compound & functional & remark & binding energy (at its deepest site, against the free atom, positive if bound) [eV] & energy relative to the free atom (at the transition state for passing through) [eV] & energy relative to an adatom on the pristine sheet (at its deepest site) [eV] & energy relative to an adatom on the pristine sheet (at the transition state for passing through) [eV] \\
\hline
Rh atom adsorbed on free-standing graphene containing a divacancy with 4 O-for-C substitutions around its edge & rev-vdW-DF2 on r²SCAN+rVV10 geometries & the same calculation in r2SCAN+rVV10 missed its lab check & 2.30 & -0.73 & -0.53 & 1.04 \\